Task: estimate the LAK result for tetragonal Al1 Ir2 Si1 Sr2 (space group No. 99).
Answer: calculated bandgap 0.0 eV

Q: What does HISS+SOC give for double perovskite Ba₂LuNbO₆?
A: The volume is 15 Å³/atom.